- aqueous conversion of [CoF(OH)(H2O)4] (octahedral, quartet) to [CoF(OH)(H2O)2] (tetrahedral, quartet), mass-balanced with liquid-phase water: ωB97M-V/SMD//B3LYP-D4 with 12 explicit outer waters and a learned potential's vibrations (remark: not checked against measurements; unsure by about 10 kJ/mol) ΔG° at 25 °C 34.0 kJ/mol
- the aqueous conversion of [Cu(H2PO4)(H2O)5]⁺ (octahedral, doublet, ligand bound by 1 phosphoryl O, protonated at phosphoryl O ×2) to [Cu(H2PO4)(H2O)4]⁺ (square pyramidal, doublet, ligand bound by 1 phosphoryl O, protonated at phosphoryl O ×2), balanced by liquid water; ligand, in any protonation state: phosphate: r²SCAN-D4/SMD//B3LYP-D4 with no outer waters (remark: not checked against measurements) ΔG° at 25 °C -1.6 kJ/mol
- aqueous conversion of [In(H3SiO4)(OH)(H2O)4]⁺ (octahedral, singlet, ligand bound by 1 O, protonated at O ×3) to [In(H3SiO4)(OH)(H2O)5]⁺ (pentagonal bipyramidal, singlet, ligand bound by 1 O, protonated at O ×3), balanced by liquid water; ligand, in any protonation state: silicate: PBE0-D3(BJ)/SMD//B3LYP-D4 with no outer waters (remark: not checked against measurements) ΔG° at 25 °C 21.3 kJ/mol
- aqueous conversion of [Cd(NH2OH)(OH)(H2O)4]⁺ (octahedral, singlet, ligand bound by 1 amine N, protonated at O on N) to [Cd(NH2OH)(OH)(H2O)3]⁺ (trigonal bipyramidal, singlet, ligand bound by 1 amine N, protonated at O on N), balanced by liquid water; ligand, in any protonation state: hydroxylamine: LC-ωPBE-D3(BJ)/SMD//B3LYP-D4 with no outer waters (remark: not checked against measurements) ΔG° at 25 °C 1.9 kJ/mol
- aqueous conversion of [Ag(NH2OH)(H2O)3]⁺ (roughly seesaw, singlet, ligand bound by 1 amine N, protonated at O on N) to [Ag(NH2OH)(H2O)2]⁺ (T-shaped, singlet, ligand bound by 1 amine N, protonated at O on N), balanced by liquid water; ligand, in any protonation state: hydroxylamine: PBE0-D3(BJ)/SMD//B3LYP-D4 with no outer waters (remark: not checked against measurements) ΔG° at 25 °C -4.0 kJ/mol
- the aqueous conversion of [Sn(NH3)3(H2O)2]²⁺ (roughly square pyramidal, singlet) to [Sn(NH3)3]²⁺ (trigonal pyramidal, singlet), balanced by liquid water: r²SCAN-D4/SMD//B3LYP-D4 with no outer waters (remark: not checked against measurements) ΔG° at 25 °C -3.6 kJ/mol
- the aqueous conversion of [Al(OH)2(H2O)3]⁺ (trigonal bipyramidal, singlet) to [Al(OH)2(H2O)4]⁺ (octahedral, singlet), balanced by liquid water: LC-ωPBE-D3(BJ)/SMD//B3LYP-D4 with no outer waters (remark: not checked against measurements) ΔG° at 25 °C 6.1 kJ/mol
- the aqueous conversion of [WO2(C2H3O2)2(OH)2]²⁻ (distorted octahedral, singlet, ligand bound by 2 carboxyl O) to [WO3(C2H3O2)2]²⁻ (octahedral, singlet, ligand bound by 3 carboxyl O), balanced by liquid water; ligand, in any protonation state: acetate: r²SCAN-D4/SMD//B3LYP-D4 with no outer waters (remark: not checked against measurements) ΔG° at 25 °C 3.4 kJ/mol
- aqueous conversion of [Cu(CHO2)(H2O)5]⁺ (octahedral, doublet, ligand bound by 1 carboxyl O) to [Cu(CHO2)(H2O)3]⁺ (square planar, doublet, ligand bound by 1 carboxyl O), balanced by liquid water; ligand, in any protonation state: formate: ωB97M-V/SMD//B3LYP-D4 with no outer waters (remark: not checked against measurements) ΔG° at 25 °C 13.2 kJ/mol
- aqueous conversion of [CoCl2(OH)(H2O)3] (octahedral, singlet) to [CoCl2(OH)(H2O)2] (trigonal bipyramidal, quintet), mass-balanced with liquid-phase water: ωB97M-V/SMD//B3LYP-D4 with no outer waters (remark: not checked against measurements; a closed shell was kept, though an open one is lower) ΔG° at 25 °C -8.7 kJ/mol
- the aqueous conversion of [TaO(C3H7NO2)(OH)3(H2O)] (distorted octahedral, singlet, ligand bound by 1 carboxyl O, protonated at amine N) to [TaO(C3H6NO2)(OH)2(H2O)] (octahedral, singlet, ligand bound by 1 amine N and 1 carboxyl O), balanced by liquid water; ligand, in any protonation state: L-alaninate: r²SCAN-D4/SMD//B3LYP-D4 with no outer waters (remark: not checked against measurements) ΔG° at 25 °C -5.6 kJ/mol
- aqueous conversion of [Fe(C6H4NO2)(H2O)4]²⁺ (octahedral, sextet, ligand bound by 1 carboxyl O and 1 ring N) to [Fe(C6H5NO2)(OH)(H2O)4]²⁺ (octahedral, sextet, ligand bound by 1 carboxyl O, protonated at ring N), balanced by liquid water; ligand, in any protonation state: picolinate: ωB97M-V/SMD//B3LYP-D4 with no outer waters (remark: not checked against measurements) ΔG° at 25 °C 7.4 kJ/mol
- the aqueous conversion of [TaO(C2H4NO2)(OH)2(H2O)] (octahedral, singlet, ligand bound by 1 amine N and 1 carboxyl O) to [Ta(C2H5NO2)(OH)5] (octahedral, singlet, ligand bound by 1 carboxyl O, protonated at amine N), balanced by liquid water; ligand, in any protonation state: glycinate: ωB97M-V/SMD//B3LYP-D4 with 12 explicit outer waters and a learned potential's vibrations (remark: not checked against measurements; unsure by about 10 kJ/mol) ΔG° at 25 °C 18.0 kJ/mol
- aqueous conversion of [Ta(C2H4NO2)(OH)4] (octahedral, singlet, ligand bound by 1 O on N and 1 carbonyl O, protonated at amide N) to [Ta(C2H4NO2)(OH)4(H2O)] (pentagonal bipyramidal, singlet, ligand bound by 1 O on N and 1 carbonyl O, protonated at amide N), balanced by liquid water; ligand, in any protonation state: acetohydroxamate: ωB97M-V/SMD//B3LYP-D4 with 12 explicit outer waters and a learned potential's vibrations (remark: not checked against measurements; unsure by about 10 kJ/mol) ΔG° at 25 °C 33.0 kJ/mol
- aqueous conversion of [Co(NH3)3(H2O)3]²⁺ (octahedral, quartet) to [Co(NH3)3(H2O)2]²⁺ (trigonal bipyramidal, quartet), mass-balanced with liquid-phase water: r²SCAN-D4/SMD//B3LYP-D4 with no outer waters (remark: not checked against measurements) ΔG° at 25 °C 6.2 kJ/mol
- aqueous conversion of [Fe(OH)2(H2O)3] (distorted trigonal bipyramidal, quintet) to [Fe(OH)2(H2O)2] (tetrahedral, quintet), mass-balanced with liquid-phase water: PBE0-D3(BJ)/SMD//B3LYP-D4 with no outer waters (remark: not checked against measurements) ΔG° at 25 °C -7.1 kJ/mol
- aqueous conversion of [MoOF4(H2O)]⁻ (distorted octahedral, doublet) to [MoOF4]⁻ (square pyramidal, doublet), mass-balanced with liquid-phase water: ωB97M-V/SMD//B3LYP-D4 with no outer waters (remark: not checked against measurements) ΔG° at 25 °C 5.0 kJ/mol
- aqueous conversion of [Zr(NO3)(OH)3(H2O)2] (octahedral, singlet, ligand bound by 1 O) to [Zr(NO3)(OH)3(H2O)3] (capped octahedral, singlet, ligand bound by 1 O), balanced by liquid water; ligand, in any protonation state: nitrate: ωB97M-V/SMD//B3LYP-D4 with 12 explicit outer waters and a learned potential's vibrations (remark: not checked against measurements; unsure by about 10 kJ/mol) ΔG° at 25 °C 15.0 kJ/mol
- aqueous conversion of [TaF(OH)5]⁻ (octahedral, singlet) to [TaOF(OH)3(H2O)]⁻ (octahedral, singlet), mass-balanced with liquid-phase water: ωB97M-V/SMD//B3LYP-D4 with 12 explicit outer waters and a learned potential's vibrations (remark: not checked against measurements; unsure by about 10 kJ/mol) ΔG° at 25 °C 0.0 kJ/mol
- aqueous conversion of [Ce(NH3)(OH)(H2O)7]³⁺ (capped square antiprismatic, singlet) to [Ce(NH3)(OH)(H2O)6]³⁺ (square antiprismatic, singlet), mass-balanced with liquid-phase water: ωB97M-V/SMD//B3LYP-D4 with no outer waters (remark: not checked against measurements) ΔG° at 25 °C -10.2 kJ/mol
- aqueous conversion of [In(C4H4O6)(H2O)4]⁺ (octahedral, singlet, ligand bound by 1 alcohol O and 1 carboxyl O, protonated at alcohol O and carboxyl O) to [In(C4H5O6)(OH)(H2O)4]⁺ (octahedral, singlet, ligand bound by 1 carboxyl O, protonated at alcohol O ×2 and carboxyl O), balanced by liquid water; ligand, in any protonation state: L-tartrate: ωB97M-V/SMD//B3LYP-D4 with 12 explicit outer waters and a learned potential's vibrations (remark: not checked against measurements; unsure by about 10 kJ/mol) ΔG° at 25 °C 18.0 kJ/mol
- aqueous conversion of [Ni(C3H4N2)(OH)(H2O)4]⁺ (octahedral, triplet, ligand bound by 1 ring N, protonated at ring N) to [Ni(C3H4N2)(OH)(H2O)3]⁺ (square pyramidal, triplet, ligand bound by 1 ring N, protonated at ring N), balanced by liquid water; ligand, in any protonation state: pyrazole: PBE0-D3(BJ)/SMD//B3LYP-D4 with no outer waters (remark: not checked against measurements) ΔG° at 25 °C 14.6 kJ/mol
- aqueous conversion of [In(C2H6O2)(H2O)5]³⁺ (octahedral, singlet, ligand bound by 1 alcohol OH, protonated at alcohol O and coordinated alcohol O) to [In(C2H6O2)(H2O)7]³⁺ (square antiprismatic, singlet, ligand bound by 1 alcohol OH, protonated at alcohol O and coordinated alcohol O), balanced by liquid water; ligand, in any protonation state: ethylene glycol: r²SCAN-D4/SMD//B3LYP-D4 with no outer waters (remark: not checked against measurements) ΔG° at 25 °C 19.6 kJ/mol
- aqueous conversion of [Ru(HPO4)(H2O)5]⁺ (octahedral, doublet, ligand bound by 1 phosphoryl O, protonated at phosphoryl O) to [Ru(H2PO4)(OH)(H2O)4]⁺ (octahedral, doublet, ligand bound by 1 phosphoryl O, protonated at phosphoryl O ×2), balanced by liquid water; ligand, in any protonation state: phosphate: PBE0-D3(BJ)/SMD//B3LYP-D4 with no outer waters (remark: not checked against measurements) ΔG° at 25 °C -7.8 kJ/mol